First-principles data

Calculations on PtSi (Pnma) (MnP-type structure, axes b < a < c, in tension along [001], other stresses relaxed) with DFT-r2SCAN (remark: in r2SCAN the structure is unstable, or nearly so, even before it's strained) yield an interatomic distance for the most elongated Pt–Pt neighbor pair under 11.2% tensile strain of 3.159 Å, an interatomic distance for the most elongated Pt–Pt neighbor pair under 12.5% tensile strain of 3.209 Å and an interatomic distance for the most elongated Pt–Pt neighbor pair under 13.1% tensile strain of 3.245 Å.